[rev-vdW-DF2] uncoated TiC(100) substrate, ordered monolayer of the thiol C8H18S (R-SH → RS* + ½ H2, R = octyl), grafting density 3.57 molecules/nm², 1 per simulation cell (remark: this kind of calculation missed its lab check; such tilts were far too large): chain tilt angle from the surface normal = 54 degrees